Task: estimate the DFT (PBEsol) result for NiZr2N2 (nickel zirconium nitride) (space group I4/mmm, tetragonal).
Answer: net magnetization 0.00 Bohr magnetons per atom

Task: estimate the DFT (r2SCAN) result for intermetallic Zr2NiAl3 (space group R-3m, rhombohedral).
Answer: net magnetization 0.00 Bohr magnetons per atom

Task: estimate the DFT (r2SCAN) result for Hf5BN4 (space group R-3m, rhombohedral).
Answer: net magnetization 0.00 Bohr magnetons per atom

Q: What does r²SCAN+U give for Mn5OF11 (space group P1) (remark: the magnetic order is undecided)?
A: The net magnetization is 1.29 Bohr magnetons per atom.

Q: What does DFT (r2SCAN) give for monoclinic Fe4Al13 (remark: the magnetic order is undecided)?
A: The net magnetization is 0.00 Bohr magnetons per atom.

Task: estimate the DFT (r2SCAN) result for HfTaAlC (hafnium tantalum aluminum carbide) (space group P-6m2, hexagonal).
Answer: net magnetization 0.00 Bohr magnetons per atom

Q: What does DFT (r2SCAN) give for Co2Ni2Cu (space group P-3m1) (remark: the magnetic order is undecided)?
A: The net magnetization is 0.00 Bohr magnetons per atom.

Q: What does r²SCAN+rVV10 give for ordered Hg0.25Cd0.75Te (space group P-43m, cubic)?
A: The net magnetization is 0.00 Bohr magnetons per atom.

Task: estimate the DFT (r2SCAN) result for LaAgF4 (lanthanum silver fluoride) (space group P4/mmm, tetragonal).
Answer: net magnetization 0.00 Bohr magnetons per atom

Q: What does r²SCAN+D4 give for Ag13Cd3 (space group Amm2)?
A: The net magnetization is 0.00 Bohr magnetons per atom.

Q: What does DFT (r2SCAN) give for PbAu3O6 (lead gold oxide) (space group C2/m, monoclinic) (remark: the magnetic order is undecided)?
A: The net magnetization is 0.00 Bohr magnetons per atom.

Task: estimate the DFT (r2SCAN) result for intermetallic Ta3W (space group Immm, orthorhombic).
Answer: net magnetization 0.00 Bohr magnetons per atom

Task: estimate the DFT (r2SCAN) result for ferroelectric orthorhombic hafnium dioxide.
Answer: net magnetization 0.00 Bohr magnetons per atom

Task: estimate the DFT (r2SCAN) result for Lu(SeO3)Cl (space group Pnma, orthorhombic).
Answer: net magnetization 0.00 Bohr magnetons per atom

Task: estimate the DFT (r2SCAN) result for Ti3AlC4 (titanium aluminum carbide) (space group Pm-3m, cubic).
Answer: net magnetization 0.00 Bohr magnetons per atom

Q: What does r²SCAN+rVV10 give for ScInS3 (scandium indium sulfide) (space group R3c, rhombohedral)?
A: The net magnetization is 0.00 Bohr magnetons per atom.